{"compound": "AgCu", "space_group": "P4/mmm, tetragonal", "system": "+2% [100] uniaxial strain, lateral dimensions fixed", "method": "r²SCAN", "average DOS within approximately ±0.2 eV of the Fermi level [states/eV per atom]": 0.277, "strain-induced change in total energy [meV per atom]": 3.030, "uniaxial stress σ (positive in tension) [GPa]": 3.512}